Computed values

* Au2CrPd6 in No. 136: DFT-r2SCAN quadrupole coupling size (Au) 69.3 MHz, highest NQR line (Au) 35.0 MHz
* Y2Ir2Ga in Immm: DFT-r2SCAN field gradient Vzz (Ir) -37.3 ×10²¹ V/m², field gradient's asymmetry (Ir) 0.79, quadrupole coupling size (Ir) 737 MHz, highest NQR line (Ir) 405 MHz
* ferroelectric LiNbO3, Fe incorporated on the Nb sublattice (Fe_Nb), in the growth regime where the defect forms most readily: r²SCAN with HSE06 band edges (remark: further charges may be stable) formation energy with Fermi level at valence band top (charge -3) 10.86 eV, formation energy with Fermi level at valence band top (charge -4) 16.01 eV
* LiH2AsO4 in Pna21, holes: HSE06+SOC (remark: The holes are so heavy that they may hop rather than move in bands, which the calculation assumes) Seebeck coefficient at 900 K (doping 1e+18 per cm³) 889 μV/K, Seebeck coefficient at 900 K (doping 1e+19 per cm³) 690 μV/K, Seebeck coefficient at 900 K (doping 1e+20 per cm³) 492 μV/K, Seebeck coefficient at 900 K (doping 1e+21 per cm³) 293 μV/K
* Cu2Au2Se7 in P-1: r²SCAN+rVV10 field gradient Vzz (Au) 22.9 ×10²¹ V/m², field gradient's asymmetry (Au) 0.26
* sphene (CaO5SiTi) in No. 15, Si-on-Ti antisite defect (Si_Ti), in the growth regime where the defect forms most readily: r²SCAN with HSE06 band edges formation energy with Fermi level at valence band top (charge +1) -0.84 eV, formation energy with Fermi level at valence band top (charge 0) 0.63 eV
* AuMg5 in No. 65: DFT-r2SCAN field gradient Vzz (Au) 6.03 ×10²¹ V/m², field gradient's asymmetry (Au) 0.18, quadrupole coupling size (Au) 79.7 MHz, highest NQR line (Au) 40.1 MHz
* Mn2(SO4)3 in R-3, at 300 K: r²SCAN+U four phonon percent of heat carrying phonons scattering 10, tunnelling percent of conductivity 17